orthorhombic In$_{5}$P$_{2}$AsSb$_{2}$ (100) (Imm2, #44), 6.5 Å thick by HISS (remark: doubtful: it includes the strain energy of another functional's geometry) -> E$_{surf}$ 0.61 J/m2
tetragonal La$_{2}$CaAs$_{2}$ (100) (P4/mbm, #127), 4.0 Å thick by HSE06 (remark: doubtful: it includes the strain energy of another functional's geometry) -> E$_{surf}$ 1.24 J/m2
Ta2CN (P3m1), (11-20) surface, 6.5 Å film by r²SCAN -> E$_{surf}$ 1.60 J/m2
tetragonal CoHf$_{2}$N$_{2}$ (001) (I4/mmm, #139), 11.6 Å thick by PBEsol -> E$_{surf}$ 1.68 J/m2
orthorhombic HfO$_{2}$ (100) (Pbcn, #60), 9.8 Å thick by r²SCAN+D3(BJ) -> E$_{surf}$ 2.27 J/m2
tetragonal PtCo$_{2}$ (110) (I4/mmm, #139), 5.6 Å thick by HISS (remark: doubtful: it includes the strain energy of another functional's geometry) -> E$_{surf}$ 1.53 J/m2
rhombohedral HgMnRb$_{2}$Cl$_{6}$ (11$\bar{2}$0) (R$\bar{3}$, #148), 10.9 Å thick by PBEsol (remark: not the ground state) -> E$_{surf}$ 0.12 J/m2
α-UO$_{3}$ (10$\bar{1}$0) (P$\bar{3}$m1, #164), 13.0 Å thick by SevenNet-0 (machine-learned potential) -> E$_{surf}$ 0.39 J/m2
rock-salt NpAs (001), 5.7 Å thick by PET-OMat-S (machine-learned potential) -> E$_{surf}$ 0.76 J/m2
Pt7Ag6 (R-3m), (10-11) surface, 9.0 Å film by PBEsol -> E$_{surf}$ 1.44 J/m2
Ti2Pt2In (P4/mbm), (100) surface, 3.7 Å film by PBEsol -> E$_{surf}$ 1.94 J/m2
Pt3Ni7 (Pmm2), (110) surface, 4.2 Å film by HSE06 (remark: doubtful: it includes the strain energy of another functional's geometry) -> E$_{surf}$ 1.44 J/m2